Computed values

1. wurtzite GaN in P63mc, substitutional Fe impurity at the Ga site complexed with a missing N atom (Fe_Ga–v_N), charge +1, spin 5/2, about Cs symmetry, nucleus: Ga with 3 N at 1.93 to 1.94 Å, 3.21 Å from the atom with the most spin, mean of 2 alike: PBEsol on HSE06 geometries (remark: the isotropic part lacks core polarization) ⁶⁹Ga isotropic hyperfine coupling 24.3 MHz, Ga-69 dipolar hyperfine constant A_dip (A∥ = A_iso + 2A_dip) 2.51 MHz